Calculated properties

HSEsol gives the (100) surface of monoclinic bismuth selenide (Bi$_{2}$Se$_{3}$) in P2$_{1}$/m, no. 11 (14.4 Å thick film) a conduction band minimum below the vacuum level of 4.5 eV.
HSE06 predicts that triclinic CsS$_{2}$SeTi(110) in P$\bar{1}$, no. 2 (3.4 Å thick film) (remark: doubtful: the k-mesh, or the interpolation on it, may be too coarse) has a conduction band minimum below the vacuum level of 3.2 eV.
r²SCAN gives the (010) surface of InAl2Sb3 in Imm2 (13.3 Å film) a conduction band minimum below the vacuum level of 4.1 eV.
SCAN gives a sheet of MgSb2F8 in C2/m (2 layers) a conduction band minimum below the vacuum level of 1.6 eV.
r²SCAN predicts that tetragonal Ga$_{2}$GeTe(110) in I$\bar{4}$2d, no. 122 (16.8 Å thick film) has a conduction band minimum below the vacuum level of 4.0 eV.
HISS+SOC predicts that the (100) surface of orthorhombic barium zincate (BaZnO$_{2}$) in Pnma, no. 62 (6.0 Å thick film) has a conduction band minimum below the vacuum level of 1.4 eV.
vdW-DF-cx gives the (11$\bar{2}$0) surface of rhombohedral barium hexafluorotitanate (BaTiF$_{6}$) in R$\bar{3}$m, no. 166 (11.1 Å thick film) a conduction band minimum below the vacuum level of 4.4 eV.
r²SCAN predicts that the (100) surface of Rb4OBr2 in I4/mmm (13.5 Å film) has a conduction band minimum below the vacuum level of 1.3 eV.
HISS predicts that the (110) surface of LiAlTe2 in I-42d (20.2 Å film) has a conduction band minimum below the vacuum level of 3.3 eV.
HISS gives orthorhombic IO$_{2}$PbSb(100) in Cmcm, no. 63 (8.6 Å thick film) a conduction band minimum below the vacuum level of 4.2 eV.
HSE12s predicts that orthorhombic Br$_{4}$Cu$_{2}$KLi(001) in I222, no. 23 (12.5 Å thick film) has a conduction band minimum below the vacuum level of 2.7 eV.
PBEsol+D3(BJ) gives monoclinic BrClHNa(010) in Cm, no. 8 (8.8 Å thick film) a conduction band minimum below the vacuum level of 2.1 eV.